Computed values

We ran r²SCAN-D4//ωB97X-D3(BJ) on the reactant complex (RC) of the protolysis NbF5(g) + CH3OH(g) → Nb(CH3O)F4(g) + HF(g) (spin singlet) (remark: not checked against measurements) and found that its H(298 K) − ΣH(free reactants, 298 K) is -92.3 kJ/mol.
When the product complex of the gas-phase silylation Al(CH3)2Cl + SiHCl3 → Al(SiCl3)(CH3)2 + HCl (singlet) is calculated with ωB97M-V//ωB97X-D3(BJ) (remark: not checked against measurements), the H(298 K) − ΣH(free reactants, 298 K) is 117.0 kJ/mol.
When the product complex of the gas-phase abstraction Mo(PhEt)2 + OH → Mo(cyclo[C(CHCH3)CHCHCHCHCH])(PhEt) + H2O (doublet; PhEt: ethylbenzene) is calculated with PBE0-D3(BJ)//ωB97X-D3(BJ) (remark: not checked against measurements), the H(298 K) − ΣH(free reactants, 298 K) is -149.3 kJ/mol.
We ran PW6B95-D3(BJ)//ωB97X-D3(BJ) on the pre-reaction complex for Mo(CO)5 + B(OH)(OSiH3)2 → MoH(OB(OSiH3)2)(CO)5 in the gas phase (singlet; second reactant: a molecular model of boron's hydroxyl; surface modeled: silica) (remark: not checked against measurements) and found that its H(298 K) − ΣH(free reactants, 298 K) is -74.1 kJ/mol.
We ran PBE0-D3(BJ)//ωB97X-D3(BJ) on the reactant complex of the gas-phase reaction CH3C(O)OH + Si(O)(OSiH3)3 → CH2C(O)OH + Si(OH)(OSiH3)3 (doublet; second reactant: a molecular model of a non-bridging oxygen, which is an Si-O radical; surface modeled: silica) (remark: not checked against measurements) and found that its H(298 K) − ΣH(free reactants, 298 K) is -56.6 kJ/mol.
When the reactant complex of the gas-phase reaction CoCp(CO) + Si(CH3)(OSiH3)3 → Co(Si(OSiH3)3)(CH3)Cp(CO) (triplet; second reactant: a molecular model of a methyl; surface modeled: a low-k organosilicate) is calculated with ωB97M-V//ωB97X-D3(BJ) (remark: not checked against measurements), the H(298 K) − ΣH(free reactants, 298 K) is -38.0 kJ/mol.
When an intermediate in the gas-phase reaction Ir(CH2CHCH2)(CO)3 + SiH4 → Ir(SiH3)(CO)3 + CH3CHCH2 (singlet state, reacting bonds present: old Ir–C and new Ir–Si only) is calculated with ωB97M-V//ωB97X-D3(BJ) (remark: not checked against measurements), the H(298 K) − ΣH(free reactants, 298 K) is -46.3 kJ/mol.
When an intermediate in the gas-phase ligand-exchange reaction MoOCl4 + AlH(CH3)2 → MoH(O)Cl3 + Al(CH3)2Cl (singlet spin state, old bonds retained alongside the new) is calculated with r²SCAN-D4//ωB97X-D3(BJ) (ωB97X-V for some structures) (remark: not checked against measurements), the H(298 K) − ΣH(free reactants, 298 K) is -104.3 kJ/mol.
We ran ωB97M-V//ωB97X-D3(BJ) on the product complex of the gas-phase ligand exchange GaF3 + BH3 → GaHF2 + BH2F (singlet) (remark: not checked against measurements) and found that its H(298 K) − ΣH(free reactants, 298 K) is -182.7 kJ/mol.
When the reactant complex (RC) for the addition reaction WO2Cl2 + CH3OH → WO(CH3O)(OH)Cl2 in the gas phase (spin singlet) is calculated with r²SCAN-D4//ωB97X-D3(BJ) (remark: not checked against measurements), the H(298 K) − ΣH(free reactants, 298 K) is -52.5 kJ/mol.
We ran PW6B95-D3(BJ)//ωB97X-D3(BJ) on the product complex of the gas-phase ligand exchange ZrCl4 + Al(C2H5)3 → Zr(C2H5)Cl3 + Al(C2H5)2Cl (singlet) (remark: not checked against measurements) and found that its H(298 K) − ΣH(free reactants, 298 K) is -93.2 kJ/mol.
We ran PBE0-D3(BJ)//ωB97X-D3(BJ) on the product complex for the gas-phase silylation reaction AlCl3 + SiH4 → Al(SiH3)Cl2 + HCl (spin singlet) (remark: not checked against measurements) and found that its H(298 K) − ΣH(free reactants, 298 K) is 96.3 kJ/mol.